DFT results

Formula & Space group & Functional & E$_{form}$ [eV per atom] \\
\hline
barium cobalt fluoride (BaCo$_2$F$_6$) & P$\bar{3}$1m, #162 & r2SCAN+U & -3.0 \\
NH$_4$MnAs$_3$S$_6$ & R3, #146 & r2SCAN & -0.4 \\
double perovskite Ba$_2$ScTaO$_6$ & - & r2SCAN & -3.5 \\
copper cobalt fluoride (CuCoF$_4$) & Cmmm, #65 & r2SCAN+U & -2.1 \\
Ag3PSe4 & P-43n & r2SCAN & -0.1 \\
In$_2$TeSe$_2$ & I4$_1$md, #109 & r2SCAN+rVV10 & -0.6 \\
ZnIn2CrF6 & I4/mmm & r2SCAN+U & -2.3 \\
cesium yttrium fluoride (Cs$_3$YF$_6$) & I4/mmm, #139 & r2SCAN & -3.5 \\